{"formula": "thermal-mode ALD of WSi₂, step 1 WOF₄, step 2 SiH₃N(CH₃)₂, on the Si-terminated tetragonal WSi₂(112) growth surface", "case": "doses: 10 Pa for 2 s then 100 Pa for 10 s, with 5 s purges", "xc": "a mean-field microkinetic model on r2SCAN+rVV10//rev-vdW-DF2 (worse than guessing on published processes)", "remark": "this model missed its lab check; some by-products' volatility is assumed; saturation is unsure, as dense layers rebuild the surface; no growth of WSi2, with solid SiO2 favoured; that may be false, as this functional puts deposition too far uphill; not yet steady", "net Si gain per ALD cycle at a substrate temperature of 100 °C [atoms/nm²]": 0.00, "net W gain per ALD cycle at a substrate temperature of 100 °C [atoms/nm²]": 0.00, "net Si gain per ALD cycle at a substrate temperature of 200 °C [atoms/nm²]": 0.018, "net W gain per ALD cycle at a substrate temperature of 200 °C [atoms/nm²]": 0.00, "net Si gain per ALD cycle at a substrate temperature of 300 °C [atoms/nm²]": 0.012, "net W gain per ALD cycle at a substrate temperature of 300 °C [atoms/nm²]": 0.0060}
{"formula": "a free-standing (001) film of 6 cation layers cut from tetragonal (P42/nmc) Hf0.5Zr0.5O2", "case": "indexed on a 3.6 × 3.6 × 5.2 Å cell, Hf and Zr in alternate planes, with 2 NH3 taken up on each face per 26 Å² cell", "xc": "r2SCAN+rVV10", "remark": "not checked against measurements; it may have no barrier to the lower form; only metastable", "surface excess stress parallel to the cell edge of length 5.06 Å (positive values indicate tension) [N/m]": -0.46, "diagonal component of the surface stress tensor perpendicular to the 5.06 Å lattice vector (tension taken as positive) [N/m]": -0.55, "absolute off-diagonal component of the surface stress tensor, with one axis along the 5.06 Å cell edge [N/m]": 4.31}
{"formula": "amorphous InGaZnO4 with 6.9 OH per nm²", "case": "F atom (bonded to Ga of the surface; accepting an H bond from O) of reacted NF3 (split into FNO (with O from the slab, with no bond to the surface), F (on Ga and Zn) and F (on Ga)), coverage 0.86 per nm²", "xc": "r2SCAN ΔSCF on r2SCAN+rVV10 geometries", "remark": "not checked against measurements; one small patch, and a learned potential made the glass; the surface is metastable, as it has a lower form; other products may be lower", "ΔBE(F 1s) vs. F bonded to N in NF₃(g) [eV]": -5.62, "initial-state term of ΔEB(F 1s) relative to F attached to N in NF₃ gas [eV]": -4.08, "final-state effect on the F 1s core-electron binding energy shift from F bonded to N in gaseous NF₃ [eV]": -1.54}
{"formula": "lone iridium adatom at an A step on Ir(111) whose edge has tungsten in every second site", "xc": "RPBE", "remark": "the same calculation in r2SCAN+rVV10 missed its lab check on metal adatoms; the added element's arrangement is assumed", "adsorption energy at the base of the step, with respect to an isolated atom (negative means binding) [eV]": -6.555}